Computed values

crystal  system  theory  remark  result
HfO2(-111) (monoclinic, hydroxylated, 2.3 terminal OH nm⁻² + 2.3 bridging OH nm⁻²)  N atom (bonded to 2 C and Sn, and to Hf of the surface; one of 2 alike) of intact adsorbed Sn(NMe2)4, adsorbed at a surface density of 0.76 × 10¹⁴ per cm²  HSE06 ΔSCF on r2SCAN+rVV10 geometries  its lab check passed, but had no case like this; at best metastable, as a reacted form is lower  BE(N 1s) relative to E_vac of the surface prior to adsorption (single-line experimental calibration) 403.31 eV
bare Pd(111)  N atom (in NH2; bonded to 2 H, and to 2 Pd of the surface; one of 2 alike) of the adsorbed product of the step N2H4 → NH2* + NH2* (N2H4 dissociates at its N-N bond), coverage 0.95 per nm²  r2SCAN ΔSCF on r2SCAN+rVV10 geometries  the product may have lower forms  N 1s binding energy (referenced to the Fermi level, calibrated to one measured line) 397.77 eV